an isolated neutral Al–Pt atom pair (classical trajectories on the repulsive branch of the lowest potential curve found, at the stated c.m. energy) was studied in scalar-relativistic PBE0 (remark: not checked against measurements), where its momentum-transfer cross section (at 100 eV) equals 3.88 Å², its momentum-transfer cross section (at 300 eV) equals 2.42 Å², its momentum-transfer cross section (at 1000 eV) equals 1.26 Å² and its momentum-transfer cross section (at 3000 eV) equals 0.637 Å². Within binary-encounter-Bethe (BEB) theory on Hartree-Fock orbitals with an ωB97M-V threshold, gaseous MoO(OH)2 (name: dihydroxooxomolybdenum) (remark: not checked against measurements; Hartree-Fock's electronic state may differ from DFT's; a ground state's spin is unsure) is found to have a peak total electron-impact ionization cross section of 8.96 Å² and an electron energy at the peak of the ionization cross section of 94 eV. A Ga atom (bonded to 4 O; 2.98 Å from the defect) at an O vacancy (charge +2; the missing O was bonded to 1 Ga and 2 Zn; nearest metals Zn at 2.4 Å, Zn at 2.5 Å, Ga at 3.0 Å, Zn at 3.6 Å and Zn at 3.6 Å) in a-In–Ga–Zn–O with cation ratio In:Ga:Zn = 1:1:2 was studied in DFT-r2SCAN (remark: such values missed their lab check; a learned potential made the glass), where its quadrupole coupling C_Q of ⁷¹Ga equals 21.0 MHz and its field-gradient asymmetry η equals 0.58. Within r2SCAN+rVV10, hydroxylated bixbyite In2O3(111) with a bridging OH coverage of 3.4 per nm², in which 2.3 OH per nm² have been replaced by Br (1.78 nm^2 surface supercell) is found to have a number of broken back bonds in the cell of 0.0. Within r2SCAN (VASP), H_i at the (0001) triple Shockley SF (5,3) in carborundum (SiC) (P6_3mc) (polytype 4H, Zhdanov numbers along the outward normal of the Si face, net charge +1) (remark: not checked against measurements; a relaxation didn't converge; uncertain by about 0.01 eV from the potential step across the fault) is found to have a segregation energy (on the lowest site in or beside the fault, negative if bound, from the side of the polar fault on which the guest's energy is lower) of 0.074 eV. Within HSE06 on r2SCAN geometries, an O atom (neighbours Zn at 1.99 Å (which has 4 O), In at 2.12 Å (4 O), In at 2.13 Å (6 O), In at 2.45 Å (6 O); 3.62 Å from the defect) at an O vacancy holding one H (charge 0; as H on metal; the missing O was bonded to 3 In and 1 Ga; nearest metals In at 2.0 Å, Ga at 2.1 Å, In at 2.2 Å, In at 2.3 Å and Zn at 3.2 Å) in a-In–Ga–Zn–O with cation ratio In:Ga:Zn = 3:1:2 (remark: a learned potential made the glass; it may ionize in a larger cell; this form is never the stable one in HSE06) is found to have a net s spin on the atom (in its PAW sphere) of 0.008 electrons and a net p spin on the atom (in its PAW sphere) of 0.084 electrons. Within ωB97M-V/SMD//B3LYP-D4 with 12 explicit outer waters, the conversion of [Hf(OH)6]²⁻ and C2H4O2 to [Hf(C2H3O2)(OH)5]²⁻ and H2O in the aqueous phase (ligand, in any protonation state: acetate) (remark: not checked against measurements, and ωB97M-V/SMD's mean absolute error on binding constants is 1.8 log units; a structure keeps a stray imaginary mode) is found to have a log10 of the equilibrium constant at 25 °C of 7.0 and a standard Gibbs energy of reaction at 25 °C of -39.8 kJ/mol. Within PBEsol ΔSCF on r2SCAN+rVV10 geometries, a Si atom (bonded to N and 3 C) of intact adsorbed SiMe3(NMe2) on bare Co(0001) surface (surface coverage 1.19 nm⁻²) (remark: not checked against measurements; the hole is probably overscreened in this small cell) is found to have a core-level Si 2p3/2 binding-energy shift (relative to Si bonded to N and 3 C in gaseous SiMe3(NMe2), after adding the adsorbate-free surface's work function) of 0.19 eV. Within HSE06 on r2SCAN geometries, a Zn atom (bonded to 4 O; 2.53 Å from the defect) at an O vacancy (charge +2; the missing O was bonded to 1 In, 2 Ga and 1 Zn; nearest metals In at 2.4 Å, Ga at 2.5 Å, Zn at 2.5 Å, Ga at 2.7 Å and Ga at 3.3 Å) in low-density amorphous structure of InGaZnO4 at 5.53 grams per cubic centimetre (remark: such values missed their lab check; a learned potential made the glass) is found to have a quadrupole coupling C_Q of ⁶⁷Zn of -35.9 MHz. Within CCSD(T)//ωB97X-D3(BJ), the gas-phase dissociative ionization e⁻ + RuH2 → RuH⁺ + H + 2 e⁻ (remark: not checked against measurements; a ground state's spin is unsure) is found to have a thermochemical threshold energy at 0 K of 10.78 eV. The reaction Mo(CO)6 → Mo(CO)5* + CO at a full inhibitor layer of methanesulfonic acid (bound by MeSO3H + OH* → CH3SO3* + H2O; 3.4 per nm²) on a-SiO2 with an OH site density of 4.1 sites/nm² (1.45 nm² surface unit cell, gas-phase pressure of 10 Pa) was studied in transition-state theory on optB88-vdW//r2SCAN+rVV10 (remark: not checked against measurements; one patch of a glass that a learned potential made; the slab has a lower form; with estimated vibrations), where its log10 of the net rate per site in s⁻¹, ignoring competing reactions (150 °C) equals -15.7, its log10 of the net rate per site in s⁻¹, ignoring competing reactions (250 °C) equals -12.8 and its log10 of the net rate per site in s⁻¹, ignoring competing reactions (350 °C) equals -10.8. Within DFT-PBEsol, wurtzite AlN with Dy on 33.3% of the cation sites (stress-free, one quasi-random Al32Dy16N48 cell, single domain) (remark: not checked against measurements) is found to have an elastic constant C11 of 244 GPa, an elastic constant C12 of 129 GPa, an elastic constant C13 of 120 GPa, an elastic constant C33 of 216 GPa and an elastic constant C44 of 71 GPa.